Simulation summary

DFT-r2SCAN run on monoclinic Cs4Sb3AsP2 (space group Cm, monoclinic) (remark: doubtful: it includes the strain energy of another functional's geometry) finished: energy of mixing from Cs4Sb3P3 and Cs4Sb3As3 in the Cm structure = 17.74 meV/atom